First-principles data

- elementary step MoO₂F₂* → MoOF₂* + O* on Al-covered Mo(110) with 14.3 preadsorbed Al atoms per nm², 1.12 nm² cell: harmonic transition-state theory on optB88-vdW//rev-vdW-DF2 (remark: the same calculation in rev-vdW-DF2 missed its lab check on clean surfaces' barriers; may be too fast, as any rise to the separated fragments isn't counted) common logarithm of the reaction probability per molecule striking the surface from the gas at 300 °C 0.0
- the reaction Al(CH3)3* → Al(CH3)2* + CH3* on Ru(0001) precovered with 2.5 acac per nm², 1.59 nm² cell, acac: acetylacetonate: harmonic transition-state theory on r2SCAN+rVV10//rev-vdW-DF2 (remark: the same calculation in rev-vdW-DF2 missed its lab check on clean surfaces' barriers; the barrier may be too low, as DFT didn't follow the whole path; any barrier to entering the layer is left out; the saddle is mainly another motion than the bond's breaking; may be too fast, as any rise to the separated fragments isn't counted) log10 of the reactive sticking coefficient at 300 °C, neglecting site blocking by the layer 0.0